Computed values

With LDA (VWN), we obtain for Ti₂Co₂NiAl in P2/m, monoclinic a density of states N(E) averaged over approximately EF ± 0.4 eV of 0.885 states/eV per atom.
Calculations on HfTa2Zr3N6 in P-6m2 with PBEsol yield a density of states N(E) averaged over approximately EF ± 0.4 eV of 0.356 states/eV per atom, an arithmetic mean of the Voigt and Reuss shear moduli of 163.9 GPa, a Young's modulus (Voigt–Reuss–Hill average) of 415.0 GPa, a c11 of 542.5 GPa, a c12 of 162.8 GPa and a c13 of 173.8 GPa.
With rSCAN, we obtain for Hf₂Nb₂NiPd in P4mm, tetragonal a density of states N(E) averaged over approximately EF ± 0.4 eV of 0.767 states/eV per atom.
Calculations on Mo₃W in Pm-3n, cubic with vdW-DF3-opt1 yield a density of states N(E) averaged over approximately EF ± 0.4 eV of 0.642 states/eV per atom.